DFT results

formula	symmetry	system	functional	remark	surface energy [J/m²]
(110)-oriented tetragonal Ir5 Sc1 Ti4 surface	No. 123	film 8.3 angstroms in thickness	hybrid DFT (HSE06)	doubtful: it includes the strain energy of another functional's geometry	2.32
V6Mo2Mn	C2/m	(010) surface, 6.4 Å film	MACE-MPA-0 (machine-learned potential)	-	2.59
(100)-oriented tetragonal Mg5 S4 Se1 surface	No. 139	film 7.4 angstroms in thickness	SG4	-	0.90
PdNiIn3	P-3m1	(10-10) surface, 11.5 Å film	HSEsol	doubtful: it includes the strain energy of another functional's geometry	1.43
TlInF3	C2/m	(010) surface, 6.5 Å film	hybrid DFT (HSE06)	doubtful: it includes the strain energy of another functional's geometry	0.23
(11-20)-oriented rhombohedral Pt1 Ru6 surface	No. 166	film 5.4 angstroms in thickness	optB88-vdW	doubtful: it includes the strain energy of another functional's geometry	2.92
(100)-oriented tetragonal N5 Zr4 surface	No. 87	film 7.2 angstroms in thickness	DFT-PBEsol	-	1.60
(110)-oriented cubic Bi1 In1 Ni1 surface	No. 216	film 6.7 angstroms in thickness	optPBE-vdW	doubtful: it includes the strain energy of another functional's geometry	0.58